First-principles data

[HSE] CuIn2S3I [P1]: ΔE_f = -0.57 eV atom⁻¹